Computed values

Compound; Space group; Case; Theory; Remark; Fermi-contact hyperfine coupling a for silicon-29 [MHz]; A_dip(²⁹Si) (A∥ = A_iso + 2A_dip) [MHz]
4H-SiC; No. 186; defect pair of substitutional vanadium on the silicon site and a vacant carbon site, 4H polytype, charge +1, spin 1, on the hexagonal site of C and the hexagonal site of Si, about C3v symmetry, nucleus: Si with 4 C at 1.88 to 1.89 Å, 3.28 Å from the atom with the most spin, mean of 3 alike; HSE06; the isotropic part lacks core polarization; -8.71; -0.78
Si-I; -; C_{Si}-In_{Si}, charge 0, spin 1/2, about Cs symmetry, nucleus: Si with 4 Si at 2.34 to 2.36 Å, 2.34 Å from the atom with the most spin, mean of 2 alike; PBEsol on HSE06 geometries; "the cell is far too small for this state; the isotropic part lacks core polarization"; -2.41; -2.83
beta-Si₃N₄; -; Al_{Si}-Al_{Si}, charge -1, spin 1/2, about Cs symmetry, nucleus: Si with 4 N at 1.69 to 1.75 Å, 4.32 Å from the atom with the most spin, mean of 2 alike; r2SCAN on HSE06 geometries; the isotropic part lacks core polarization; 1.14; -0.14